Computed values

## Tm2PdPtAs2 (P-4m2)
DFT-r2SCAN results
V/N: 21.2 Å^3/atom

## orthorhombic NbO₄Sc (Cmmm), +0.8% uniaxial deformation along [100]
DFT (LDA) results
hole effective mass m_h* harmonically averaged over directions: 1.970 m_e
E_strained − E_unstrained: 1.023 meV per atom
longitudinal stress in uniaxial tension (+) or compression (−): 3.560 GPa